Ba4FeBi3O12 (Im-3m), neutral O vacancy (next to 2 Bi), 40-atom cell by HSE12 → highest spin magnetic moment among all atomic sites 4.152 μ_B